According to HISS, O interstitial near the amorphous HfO$_2$/amorphous InGa$_3$Zn$_2$O$_8$ interface (distance to interface 1 = 3.1 Å, in a-HfO$_2$, local coordination 1 Hf + 2 O at q = +2, 4 Hf at q = -2) (remark: one site in one model; a metastable level in HSE06; includes a wider rearrangement of the stack; the defect moves or rebonds away from this site; not converged with the cell's size; its depth differs with its charge; the same calculation in HSE06 missed its lab check) has a trap energy E$_T$ − E$_V$ for the 0/-1 transition, with respect to the a-InGa$_3$Zn$_2$O$_8$ valence band of 2.79 eV and a trap energy E$_T$ − E$_V$ for the -1/-2 transition, with respect to the a-InGa$_3$Zn$_2$O$_8$ valence band of 2.49 eV.